r²SCAN+rVV10 predicts that a t-ZrO₂ (110) slab in vacuum (P42/nmc, 6 cation layers) (top and bottom surfaces each with 1 HF added per 26 Å², Miller indices of the 3.6 × 3.6 × 5.2 Å cell) (remark: not checked against measurements; it may have no barrier to the lower form; sensitive to the arrangement of H; only metastable) has a magnitude of the difference between its faces' vacuum levels of 0.01 eV and a change in ionisation energy from the bare film (from the bulk band edge, mean of both faces) of -0.04 eV.

r²SCAN on r²SCAN+rVV10 geometries gives an unsupported (111) nanosheet comprising 8 cationic layers of m-HfO₂ (P21/c) (adsorbate density 4 H₂O/49 Å² on each face) (remark: not checked against measurements; sensitive to the arrangement of H) a magnitude of the difference between its faces' vacuum levels of 0.00 eV.